Crystal; Symmetry; Method; Result
Mg2AlCr3S8; R-3m, rhombohedral; r²SCAN; "average vibrational frequency of the magnesium atoms 268 cm^-1; average vibrational frequency of the aluminum atoms 278 cm^-1; average vibrational frequency of the chromium atoms 236 cm^-1; average vibrational frequency of the sulfur atoms 266 cm^-1"
Ba3SrRe2O9; P63/m; r²SCAN; "average vibrational frequency of the barium atoms 90 cm^-1; average vibrational frequency of the strontium atoms 169 cm^-1; average vibrational frequency of the rhenium atoms 198 cm^-1; average vibrational frequency of the oxygen atoms 373 cm^-1"
CuNb(PO4)2; P21/m, monoclinic; r²SCAN; "average vibrational frequency of the copper atoms 140 cm^-1; average vibrational frequency of the niobium atoms 263 cm^-1; average vibrational frequency of the phosphorus atoms 621 cm^-1; average vibrational frequency of the oxygen atoms 510 cm^-1"
TiMnCoGe; F-43m; r²SCAN; "average vibrational frequency of the titanium atoms 270 cm^-1; average vibrational frequency of the manganese atoms 263 cm^-1; average vibrational frequency of the cobalt atoms 228 cm^-1; average vibrational frequency of the germanium atoms 204 cm^-1"
Al4SiC4; P63mc, hexagonal; r²SCAN; "average vibrational frequency of the aluminum atoms 376 cm^-1; average vibrational frequency of the silicon atoms 413 cm^-1; average vibrational frequency of the carbon atoms 645 cm^-1"
Y2CoGa8; P4/mmm; r²SCAN; "average vibrational frequency of the yttrium atoms 168 cm^-1; average vibrational frequency of the cobalt atoms 203 cm^-1; average vibrational frequency of the gallium atoms 134 cm^-1"
Mg6ZnCoO8; P4/mmm; r2SCAN+U; "average vibrational frequency of the magnesium atoms 342 cm^-1; average vibrational frequency of the zinc atoms 185 cm^-1; average vibrational frequency of the cobalt atoms 224 cm^-1; average vibrational frequency of the oxygen atoms 432 cm^-1"
monoclinic germanium phosphide; -; r2SCAN+rVV10; "average vibrational frequency of the germanium atoms 194 cm^-1; average vibrational frequency of the phosphorus atoms 288 cm^-1"
Ba3FeRhO6; R-3c, rhombohedral; r2SCAN+U; "average vibrational frequency of the barium atoms 111 cm^-1; average vibrational frequency of the iron atoms 226 cm^-1; average vibrational frequency of the rhodium atoms 247 cm^-1; average vibrational frequency of the oxygen atoms 373 cm^-1"
CeVO4Cl; C2/m, monoclinic; r²SCAN; "average vibrational frequency of the cerium atoms 140 cm^-1; average vibrational frequency of the vanadium atoms 415 cm^-1; average vibrational frequency of the oxygen atoms 385 cm^-1; average vibrational frequency of the chlorine atoms 159 cm^-1"
indium monosulfide; R3m, rhombohedral; r2SCAN+rVV10; "average vibrational frequency of the indium atoms 82 cm^-1; average vibrational frequency of the sulfur atoms 206 cm^-1"
Sr3YIrO6; R-3c, rhombohedral; r²SCAN; "average vibrational frequency of the strontium atoms 144 cm^-1; average vibrational frequency of the yttrium atoms 212 cm^-1; average vibrational frequency of the iridium atoms 183 cm^-1; average vibrational frequency of the oxygen atoms 389 cm^-1"
Rb2NiO2; I4/mmm, tetragonal; r2SCAN+U; "average vibrational frequency of the rubidium atoms 82 cm^-1; average vibrational frequency of the nickel atoms 202 cm^-1; average vibrational frequency of the oxygen atoms 341 cm^-1"
Sr2Cu(PO4)2; C2/m, monoclinic; r²SCAN; "average vibrational frequency of the strontium atoms 133 cm^-1; average vibrational frequency of the copper atoms 218 cm^-1; average vibrational frequency of the phosphorus atoms 640 cm^-1; average vibrational frequency of the oxygen atoms 498 cm^-1"
DyTiO3Cl; C2/m, monoclinic; r²SCAN; "average vibrational frequency of the dysprosium atoms 129 cm^-1; average vibrational frequency of the titanium atoms 312 cm^-1; average vibrational frequency of the oxygen atoms 443 cm^-1; average vibrational frequency of the chlorine atoms 172 cm^-1"
double perovskite Ca2CoReO6; -; r2SCAN+U; "average phonon wavenumber 330 cm^-1; Debye temperature from the mean phonon frequency 633 K; largest gap in the vibrational density of states (VDOS) 22 cm^-1; zero-point energy (ZPE) 61.4 meV/atom; constant-volume specific heat capacity at 298 K 0.470 J/(g K)"